compound  method  distance between the newly bonded Ti and Cl atoms in the first product [Å]  Mayer bond order of the new Ti-Cl bond in the first product  partial atomic charge (Hirshfeld) on Ti in product 1 [e]  Al-I bond length in the second product (bond formed by the reaction) [Å]  Mayer bond order of the new Al-I bond in the second product  Hirshfeld atomic charge of Al in the second reaction product [e]
exchange reaction TiI4(g) + Al(CH3)2Cl(g) → TiClI3(g) + Al(CH3)2I(g)  ωB97X-D3(BJ)  2.15  1.23  0.23  2.47  1.13  0.53